r²SCAN gives SnNbO₄ (space group Cm) (remark: signs depend on the cell's orientation) a piezoelectric stress coefficient (e11) of -0.05 C/m², a piezoelectric stress coefficient (e12) of 1.46 C/m², a piezoelectric stress coefficient (e13) of 1.78 C/m², a piezoelectric stress coefficient (e15) of -0.07 C/m², a piezoelectric stress coefficient (e24) of 0.88 C/m² and a piezoelectric stress coefficient (e26) of 0.37 C/m².
r2SCAN+rVV10 and HSE06 gives MnP₂S₆ (space group C2) (remark: signs depend on the cell's orientation) a piezoelectric stress coefficient (e34) of 0.01 C/m² and a piezoelectric stress coefficient (e36) of 0.01 C/m².
r2SCAN and HSE06 predicts that double perovskite NaGdMgWO₆ (remark: signs depend on the cell's orientation) has a piezoelectric stress coefficient (e34) of 0.51 C/m² and a piezoelectric stress coefficient (e36) of 0.01 C/m².
r²SCAN predicts that VIrSn (space group F4̄3m) (remark: signs depend on the cell's orientation) has a piezoelectric stress coefficient (e14) of -2.01 C/m².
r²SCAN predicts that Ba2ZnSe2F2 (space group P-4m2) (remark: signs depend on the cell's orientation) has a piezoelectric stress coefficient (e15) of 0.01 C/m² and a piezoelectric stress coefficient (e31) of -0.04 C/m².
r2SCAN+U and HSE06 gives melilite Sr₂CoSi₂O₇ (remark: signs depend on the cell's orientation) a piezoelectric stress coefficient (e14) of 0.04 C/m² and a piezoelectric stress coefficient (e36) of -0.10 C/m².
r²SCAN gives Ti₃O₃N₂ (space group Cm) (remark: signs depend on the cell's orientation) a piezoelectric stress coefficient (e31) of 0.51 C/m², a piezoelectric stress coefficient (e32) of 0.91 C/m², a piezoelectric stress coefficient (e33) of 1.13 C/m² and a piezoelectric stress coefficient (e35) of 0.39 C/m².
r²SCAN predicts that Ba₃Ho₄O₉ (space group R32) (remark: signs depend on the cell's orientation) has a piezoelectric stress coefficient (e11) of -0.05 C/m² and a piezoelectric stress coefficient (e14) of 0.18 C/m².